1. 4H-silicon carbide, Cu atom occupying a Si lattice site (CuSi), 4H polytype, charge -2, spin 1/2, on the hexagonal site of Si, about Cs symmetry, nucleus: C with 4 Si at 1.88 to 1.90 Å, 4.76 Å from the atom with the most spin, mean of 4 alike: PBEsol on HSE06 geometries isotropic ¹³C hyperfine coupling a 3.40 MHz, axial ¹³C hyperfine coupling b (A∥ = a + 2b) 1.30 MHz, net spin on the atom (in its Voronoi cell) 0.011 electrons
2. cubic diamond (carbon), substitutional Al (AlC), charge +1, spin 1, about C3v symmetry, nucleus: C with 3 C at 1.51 Å and 1 Al at 1.76 Å, 2.93 Å from the atom with the most spin: HSE06 (remark: probably depends on the cell's size) isotropic ¹³C hyperfine coupling a -2.92 MHz, axial ¹³C hyperfine coupling b (A∥ = a + 2b) -0.30 MHz, net spin on the atom (in its Voronoi cell) 0.006 electrons, net s spin on the atom (in its PAW sphere) -0.001 electrons, net p spin on the atom (in its PAW sphere) 0.005 electrons